Calculated properties

amorphous InGaZnO₄ with a low mass density of 5.24 g cm⁻³, Ga atom (bonded to 4 O; 3.63 Å from the defect) at interstitial H (charge -1; as H on metal; nearest metals In at 1.8 Å, In at 2.8 Å, Ga at 3.0 Å, Zn at 3.2 Å and In at 3.3 Å) / r²SCAN (remark: not checked against measurements; a learned potential made the glass; usually not the lowest form at this charge; includes a lasting rearrangement of the glass; without the cell's charged background, about 0.2 eV higher per unit of positive charge; with the core hole its sign may differ) / initial-state Ga 1s binding energy relative to the average for gallium in the defect-free film 0.12 eV / initial-state Ga 1s core-level binding energy shift relative to the same atom in the defect-free structure 0.05 eV